DFT results

Mg6Ge2Si (Immm) was studied in r²SCAN, where its closest Mg–Ge contact distance equals 2.75 Å and its closest Mg–Si contact distance equals 2.75 Å.